Q: What does PET-MAD-S 1.6 (machine-learned potential) give for Zn_Ga (site 3 of 4) in Ga4InSb5 (Cm, #8) (sublattice concentration 1/12)?
A: The substitution energy is 0.23 eV.

Task: estimate the r2SCAN result for Mg substituting for Al in Ga2AlP2As (P3m1) (1 in 4).
Answer: substitution energy 1.10 eV

Q: What does PBEsol give for Se substituting for P (site 8 of 8) in In3Al5P8 (Cm) (1 in 16)?
A: The substitution energy is 0.49 eV.

Q: What does PBEsol give for C_N (site 4 of 8) in Ge2SiN4 (Pm, #6) (sublattice concentration 1/16)?
A: The substitution energy is 3.48 eV.

Q: What does PBE give for Te_Se (site 2 of 3) in W2SSe3 (P3m1, #156) (sublattice concentration 1/12) (remark: doubtful: it includes the strain energy of another functional's geometry)?
A: The substitution energy is 0.79 eV.

Task: estimate the r2SCAN result for Ge_Si in Li2Si (R-3m, #166) (sublattice concentration 1/8).
Answer: substitution energy -0.37 eV

Q: What does PBE give for P_S in wurtzite CdS (P63mc, #186) ((0001)-oriented, in-plane biaxial strain of +0.75%, 1 of 18 sites doped)?
A: The substitution energy is 2.35 eV.

Task: estimate the r2SCAN+rVV10 result for Pb_Sc (site 1 of 2) in Sc3GaO6 (R-3, #148) (sublattice concentration 1/12) (remark: doubtful: it includes the strain energy of another functional's geometry).
Answer: substitution energy 8.43 eV

Q: What does PBE+D3 give for Sb_Sn in SnSi3C2Ge2 (P3m1, #156) (sublattice concentration 1/4) (remark: doubtful: it includes the strain energy of another functional's geometry)?
A: The substitution energy is 1.23 eV.

Q: What does PBE+D3 give for Bi_Te (site 1 of 2) in GaInSeTe (P1, #1) (sublattice concentration 1/8) (remark: doubtful: it includes the strain energy of another functional's geometry)?
A: The substitution energy is 1.26 eV.

Task: estimate the PBEsol result for Al_Si in Cs2SiSe4 (P-1, #2) (sublattice concentration 1/4).
Answer: substitution energy 0.28 eV

Task: estimate the PET-OMAD-S (machine-learned potential) result for Au_Ag in AgCoY2Sb2 (R3m, #160) (sublattice concentration 1/4).
Answer: substitution energy -0.73 eV

Task: estimate the PBEsol result for Al substituting for C in C (Fd-3m) (1 in 54).
Answer: substitution energy 7.85 eV

Task: estimate the r2SCAN result for Se_Sb (next to 2 Al and 2 Ga) in AlGa3P2Sb2 (Cm, #8) (sublattice concentration 1/8) (remark: doubtful).
Answer: substitution energy -0.52 eV

Task: estimate the PW91 result for Bi_Ge (site 4 of 6) in SnGe6Pb (P3m1, #156) (sublattice concentration 1/24) (remark: doubtful: it includes the strain energy of another functional's geometry).
Answer: substitution energy 0.57 eV

Task: estimate the PET-MAD-S 1.6 (machine-learned potential) result for Si substituting for B in WB4 (Immm) (under +1.5% of biaxial strain in the (001) plane, 1 in 32).
Answer: substitution energy 1.28 eV

Q: What does r2SCAN give for C substituting for N (site 4 of 6) in In2GaAl3N6 (P3m1) (1 in 18)?
A: The substitution energy is 4.47 eV.

Q: What does PET-OMat-S (machine-learned potential) give for Mn substituting for Ir in A15 V3Ir (Pm-3n) (1 in 8)?
A: The substitution energy is 1.36 eV.

Q: What does PBEsol give for Li_Cd in Zn2CdS2Se (P3m1, #156) (sublattice concentration 1/4)?
A: The substitution energy is -0.71 eV.

Q: What does PET-OMat-S (machine-learned potential) give for S_P (site 3 of 4) in In5P4As (Cm, #8) (sublattice concentration 1/12)?
A: The substitution energy is -0.41 eV.

Q: What does PET-OMat-S (machine-learned potential) give for Sn_Al (next to 8 Al, 3 Hf and 1 Nb) in Al6NbHf (C2/m, #12) (sublattice concentration 1/18)?
A: The substitution energy is 0.64 eV.

Task: estimate the r2SCAN result for W_Hf in TiHfSi4 (F222, #22) (sublattice concentration 1/6) (remark: doubtful: it includes the strain energy of another functional's geometry).
Answer: substitution energy 0.45 eV

Task: estimate the PET-OMat-S (machine-learned potential) result for Pb_In (site 2 of 2) in GaIn3P4 (Pmm2, #25) ((001)-oriented, in-plane biaxial strain of +1.5%, 1 of 12 sites doped).
Answer: substitution energy 1.26 eV

Q: What does PBE give for Cr_W in MoWSe2Te2 (P3m1, #156) (sublattice concentration 1/4) (remark: doubtful: it includes the strain energy of another functional's geometry)?
A: The substitution energy is 0.23 eV.